Computed values

initially clean Al(111) surface with Cl at a coverage of 10.9 × 10¹⁴ cm⁻², recoil ejection of AlCl from the surface, kick along the outward normal to the group fragment of 1 Al and 1 Cl as a whole with ligands that it shared with its neighbours, which has 7 Al-Al and 1 Cl-Al bonds to the surface and whose Al lies 5.66 Å below the highest atom, 0.83 nm² cell at 0 K / r2SCAN molecular dynamics (remark: this method missed its lab check on differences between elements' cohesive energies; it passes close to another atom; the threshold for a recoil of one of its atoms alone could be quite different) / minimum recoil kinetic energy needed to escape the surface 3.06 eV / ratio of the threshold recoil energy Tth to the fixed-atom removal energy E_rem 1.21